Simulation summary

formula	space group	functional	result	experiment
CuMn₆O₁₃	No. 2	r2SCAN+U	mass density 4.69 g/cm3; E_compound − E_competing phases 46 meV per atom	-
Cs8Zr4Ti12O35Te	P1	r2SCAN meta-GGA	mass density 4.07 g/cm3; E_compound − E_competing phases 49 meV per atom; cohesion energy 6.19 eV atom⁻¹	-
LaPd₃O₄	No. 223	r2SCAN meta-GGA	mass density 8.38 g/cm3; E_compound − E_competing phases 31 meV per atom; cohesion energy 4.99 eV atom⁻¹; DOS at the Fermi level 0.39 per eV per atom	-
BaInAsTe	No. 14	r2SCAN+rVV10	mass density 5.64 g/cm3; E_compound − E_competing phases 217 meV per atom; cohesion energy 3.63 eV atom⁻¹	-
Ca₃SnSe₄	No. 65	r2SCAN+rVV10	mass density 4.37 g/cm3; E_compound − E_competing phases 39 meV per atom; cohesion energy 4.44 eV atom⁻¹	-
ScVO₄	No. 63	r2SCAN meta-GGA	mass density 3.40 g/cm3; E_compound − E_competing phases 13 meV per atom; cohesion energy 6.47 eV atom⁻¹	ScVO4 (I41/amd): density = 3600 kg/m³
Ti₇C₄Bi₃	No. 71	r2SCAN+rVV10	mass density 7.43 g/cm3; cohesion energy 5.91 eV atom⁻¹; DOS at the Fermi level 0.457 per eV per atom	-
Ni₂Pd₄Pt₃	No. 65	r2SCAN meta-GGA	mass density 14.69 g/cm3; E_compound − E_competing phases 0 meV per atom; cohesion energy 4.84 eV atom⁻¹; DOS at the Fermi level 0.78 per eV per atom	-